Compound & Theory & Interface energy per unit area [J/m²] \\
\hline
Pt$_7$Cu/3C-SiC(110) & DFT (r2SCAN) & 0.11 \\
Cr3Ga on In2AsP(001) & DFT (r2SCAN) & 1.26 \\